Computed values

Crystal  Space group  Theory  Remark  Energy of mixing from InAl2N2P and GaAl2N2P in the P3m1 structure [meV/atom]
ordered In₀.₅Ga₀.₅Al₂N₂P  No. 8  MS2  doubtful: it includes the strain energy of another functional's geometry  -2.182